Simulation summary

According to PBEsol ΔSCF on r2SCAN+rVV10 geometries, a surface Co atom (bonded to 9 Co, and to 2 C and Co of the adsorbate; 0.2 Å above the adsorbate-free surface's top heavy atom; one of 2 alike) beside intact adsorbed CoCp2 on clean Co(0001) (adsorption density 1.19 nm⁻²) (remark: its lab check passed, but had no case like this; partly dissociated, with a bond stretched by over 18%; its calibration, in a metal, may not carry over; at best metastable, as a reacted form is lower; about the mean of a spin-split line) has an E_B(Co 2p3/2) (E_F = 0, calibrated to one experimental line) of 778.20 eV.